Computed values

Ba4PtO6 (space group R-3c), neutral O vacancy, supercell of 44 atoms | evGW@r2SCAN | calculated max. energy gap near EF: 3.040 eV | calculated energy of the lowest unoccupied state relative to the highest occupied state: 3.040 eV
Ba2AuIn4Ge3 (space group P-4m2) | GGA-PBEsol | formation enthalpy: -0.40 eV per atom
kotulskite (PdTe) (space group P63/mmc), Na substituting for Pd, 1 in 16 | optB88-vdW (remark: doubtful: it includes the strain energy of another functional's geometry) | substitution energy E_sub: -0.59 eV
Sc4Pd2Al(0001) surface (space group R-3m), 14.7 Å slab | DFT-LDA | electronic density of states near the Fermi level (within about 0.2 eV): 0.764 states/eV per atom
K2CdSiTe4, (100) film, about 13 Å thick (on the ordered crystal's own axes), with S for the outermost Te | HSE12s | IP: 5.66 eV
Ga4NP2Sb(11-20) surface (space group P3m1), 7.6 Å slab | GGA-PBEsol | surface formation energy: 0.24 J/m²
YFe4Ni8 (space group C2/m), neutral O in an interstitial position, supercell size: 26 atoms, reference: pure elements | r2SCAN meta-GGA | energy of formation: -1.68 eV
thallium hexafluorogermanate(110) surface (space group Fm-3m), 6.0 Å slab | GGA-PBEsol | E_vac − E_CBM: 2.98 eV
In4Ga4As5Sb3 (space group Amm2), Ge substituting for Sb (site 2 of 2), 1 in 6 | r2SCAN meta-GGA | substitution energy E_sub: 0.63 eV
BeAg2I4 (space group I-42m) | HISS | electron band mass: 0.27 m_0
orthorhombic MnAl6, In atom occupying a Mn lattice site, site fraction 1/4 | GGA-PBEsol | electronic density of states near the Fermi level (within about 0.4 eV): 0.418 states/eV per atom
hexagonal gallium(III) sulfide (space group P61), Cu atom occupying a Ga lattice site (site 1 of 2), site fraction 1/12 | HSE06 hybrid DFT | lattice constant a: 6.492 Å | cell parameter along the c axis: 18.10 Å | mean dopant–neighbour distance over the 4 closest atoms: 2.357 Å | volume change per atom: -1.137 %
TaNbAgS4 (space group P3m1) | r2SCAN+D3(BJ) | electronic density of states near the Fermi level (within about 0.2 eV): 0.388 states/eV per atom
paraguanajuatite (bismuth selenide), I atom occupying a Se lattice site (3-fold site), site fraction 1/21 | DFT-LDA (remark: doubtful: it includes the strain energy of another functional's geometry) | substitution energy E_sub: -0.18 eV
KZnP(11-20) surface (space group P63/mmc), 8.1 Å slab | HSE06 hybrid DFT | E_vac − E_CBM: 2.10 eV
GaAl3B2P6 (space group C2), Se substituting for P (next to 2 Al and 2 B), 1 in 18 | DFT-LDA | calculated max. energy gap near EF: 0.572 eV | calculated energy of the lowest unoccupied state relative to the highest occupied state: 0.000 eV
Zr6Fe7(10-11) surface (space group R-3m), 12.7 Å slab | GGA-PBEsol | mean nearest-neighbour (NN) spacing: 2.559 Å | extent of the slab's atomic coordinates along the surface normal: 11.98 Å | smallest interatomic separation: 2.302 Å
CaFe4Al8 (space group I4/mmm), neutral Fe vacancy, supercell size: 26 atoms, reference: pure elements | r2SCAN meta-GGA | energy of formation: 1.89 eV
Hf2TiSe6, neutral Hf-on-Ti antisite in a sheet, supercell of 36 atoms | r2SCAN+D3(BJ)-ATM | E_vac − E_CBM: 5.21 eV
CaLu2O4 (space group Fd-3m), neutral Ca-on-Lu antisite, 28-atom cell, from the pure elements | HSE06 hybrid DFT (remark: doubtful: it includes the strain energy of another functional's geometry) | energy of formation: 5.06 eV
Mg2CuAl(0001) surface (space group P63/mmc), 12.6 Å slab | HSEsol | calculated E_gap: 0.00 eV
PtPdZn4(100) surface (space group C2/m), 16.2 Å slab | HISS | calculated E_gap: 0.00 eV
AgAl4 (space group I4/mmm) | mBEEF (remark: doubtful) | electronic density of states near the Fermi level (within about 0.2 eV): 0.314 states/eV per atom
CdZn2SSe2 (space group I-4m2) | Stillinger-Weber (force field) | modulus of rigidity (Hill average): 34.10 GPa | E_VRH: 88.18 GPa | elastic modulus C11: 114.9 GPa | elastic modulus C12: 41.40 GPa | elastic modulus C13: 54.62 GPa | elastic modulus C33: 107.9 GPa